hydroxyl-covered monoclinic HfO2(001) with a bridging OH density of 7.6 × 10¹⁴ cm⁻², C atom (in C2H6HfN; bonded to 3 H and N; one of 2 alike) of the adsorbed product of the step O-H* + (O)2Hf(NMe2)2* → (O)3Hf(NMe2)* + HNMe2 (earlier: Hf(NMe2)4 binds at O-H and loses NMe2 as HNMe2, then the grafted group loses NMe2 as HNMe2 to another O-H), coverage = 0.95/nm2; r²SCAN ΔSCF on r²SCAN+rVV10 geometries (remark: its lab check passed, but had no case like this; the product may have lower forms); C 1s core-level binding energy (CLBE, from the surface's pre-adsorption vacuum level, aligned to one measured peak) 290.19 eV